Calculated properties

* aqueous species Au(C₂O₄)₂⁻, square planar, singlet, ligand bound by 4 carboxyl O; ligand, in any protonation state: oxalate: ωB97M-V/SMD//B3LYP-D4 with no outer waters Wiberg bond index between Au and the carboxyl O of the ligand 0.40